Calculated properties

When LiAlSi(100) with a chromium nitride (100) overlayer is calculated with r²SCAN+rVV10, the ideal work of separation (W$_{sep}$) is 1.81 J/m^2, the d$_{min}$ (film–substrate) is 1.86 Å and the interface dipole potential step ΔV is -0.31 eV. When copper(001) on TaN-ended ditantalum nitride ($\bar{1}$2$\bar{1}$1) (ε-Fe2N type) is calculated with r²SCAN+rVV10, the separation work is 3.35 J/m^2, the work of adhesion (lesser of the work of separation and twice the metal surface energy) is 3.35 J/m^2, the contact angle (CA) is 49 degrees and the interfacial distance is 2.08 Å. When palladium(001) on yttrium oxide (110) (bixbyite type) is calculated with r²SCAN+rVV10 (remark: this method failed a lab check: a work of adhesion's change between two substrates), the separation work is 1.62 J/m^2, the work of adhesion (lesser of the work of separation and twice the metal surface energy) is 1.62 J/m^2 and the contact angle (CA) is 103 degrees. We ran r²SCAN+rVV10 on Y$_{2}$BiO$_{2}$(103) with a gold(111) overlayer and found that its ideal work of separation (W$_{sep}$) is 1.45 J/m^2, its d$_{min}$ (film–substrate) is 2.53 Å and its Φ(film) − Φ(substrate) is 1.51 eV. When silver chloride (100) with a cubic tantalum nitride (100) overlayer is calculated with r²SCAN+rVV10 (remark: this method failed a lab check: work of separation), the ideal work of separation (W$_{sep}$) is 1.41 J/m^2. We ran r²SCAN+rVV10 on CoPt(101) with a LuPd(111) overlayer and found that its ideal work of separation (W$_{sep}$) is 3.23 J/m^2, its d$_{min}$ (film–substrate) is 2.62 Å and its Φ(film) − Φ(substrate) is -1.18 eV. When Fd-3m ZrW2(111) on Fm-3m ZrO2(111) is calculated with r²SCAN+rVV10 (remark: this method failed a lab check: work of separation), the ideal work of separation (W$_{sep}$) is 2.32 J/m^2. When RuAl$_{2}$(111) with a potassium chloride (110) overlayer is calculated with r²SCAN+rVV10, the ideal work of separation (W$_{sep}$) is 0.47 J/m^2, the d$_{min}$ (film–substrate) is 2.39 Å and the interface dipole potential step ΔV is -2.07 eV. When ZrCoBi(110) with a body-centered cubic tungsten(110) overlayer is calculated with r²SCAN+rVV10 (remark: this method failed a lab check: work of separation), the ideal work of separation (W$_{sep}$) is 4.15 J/m^2. We ran r²SCAN+rVV10 on C2/m HgCdO2(100) on F-43m BAs(110) and found that its ideal work of separation (W$_{sep}$) is 1.83 J/m^2, its d$_{min}$ (film–substrate) is 1.34 Å and its interface dipole potential step ΔV is 0.06 eV. When tantalum diboride (0001) with a thorium mononitride (100) overlayer is calculated with r²SCAN+rVV10, the ideal work of separation (W$_{sep}$) is 3.40 J/m^2, the d$_{min}$ (film–substrate) is 2.74 Å and the Φ(film) − Φ(substrate) is -3.96 eV. When R-3c LaAlO3(11-20) on F-43m CdSe(110) is calculated with r²SCAN+rVV10, the ideal work of separation (W$_{sep}$) is 0.74 J/m^2, the d$_{min}$ (film–substrate) is 2.22 Å and the interface dipole potential step ΔV is -0.41 eV.